Calculated properties

Task: estimate the MACE-MPA-0 (machine-learned potential) result for CsKScInCl6 [R3].
Answer: polycrystalline transverse sound velocity 1.517 km s⁻¹ and Debye temperature (elastic) 157.0 K

Task: estimate the MACE-MPA-0 (machine-learned potential) result for Al₄Rh₂Ru₄NbTi [C2/m, monoclinic].
Answer: polycrystalline transverse sound velocity 3.670 km s⁻¹ and Debye temperature (elastic) 503.2 K